{"formula": "Ba5PN5", "sg": "C2/m", "xc": "r²SCAN", "percent a-axis strain at 1% volumetric strain": 0.23, "per cent change in b-axis length for a unit-cell volume change of 1 per cent": 0.15, "percent c-axis strain at 1% volumetric strain": 0.59}
{"formula": "S2 Se1 Sr3", "sg": "P-3m1, No. 164", "xc": "r2SCAN+rVV10", "percent a-axis strain at 1% volumetric strain": 0.34, "percent c-axis strain at 1% volumetric strain": 0.33}